First-principles data

1. InAl2P3 (space group Cmc21), V on Al's site: derived from HSE06, and from the study of a defect (r2SCAN, against HSE06's band edges) distance of V's acceptor level from the nearer band edge 0.50 eV
2. Ac2GaAlO6 (space group Fm-3m), V on Ac's site: derived from HSE06, and from the study of a defect (r2SCAN, against HSE06's band edges) distance of V's acceptor level from the nearer band edge 2.42 eV
3. hexagonal calcium aluminum phosphide (Ca₃AlP₃) (space group P6₃/m, no. 176), vanadium incorporated on the Al sublattice: derived from HSE06, and from the study of a defect (r2SCAN, against HSE06's band edges) distance of V's acceptor level from the nearer band edge 0.37 eV